Si dangling bond (backed by two Si and one O) near the interface of SiO2 on Si(001) (model 3), 0.7 Å into the Si from interface 2, total charge 0, reaction: Si-H → H in one of that atom's back bonds by HISS (remark: one path at one site in one model; the same calculation in HSE06 missed its lab check) => forward activation energy 2.18 eV, barrier height for the reverse reaction 0.10 eV, reaction energy (negative = exothermic) 2.08 eV
V_O defect in the interface region of a-Al2O3 on a-InGa3Zn2O8, 5.1 Å into the amorphous Al2O3 from interface 2, total charge +1, reaction: H in the O vacancy → the vacancy + H on a nearby anion by HISS (remark: one path at one site in one model; not checked against measurements) => forward activation energy 2.08 eV
a regular O atom near the interface of amorphous SiO2 on β-Ga2O3(-201), 3.1 Å into the amorphous SiO2 from interface 2, total charge +1, reaction: O-H → H on another O, sought towards the channel's middle by r2SCAN meta-GGA (remark: one path at one site in one model; not checked against measurements) => forward activation energy 0.31 eV, barrier height for the reverse reaction 0.99 eV, reaction energy (negative = exothermic) -0.68 eV
a Si dangling bond (backed by three Si) near the interface of Al2O3 on Si(001), 0.9 Å into the Si from interface 1, the upper (001) face of Si against Al2O3, total charge 0, reaction: Si-H → H in one of that atom's back bonds by HSE06 hybrid DFT (remark: one path at one site in one model; this method missed its lab check) => forward activation energy 1.78 eV, barrier height for the reverse reaction 0.83 eV, reaction energy (negative = exothermic) 0.95 eV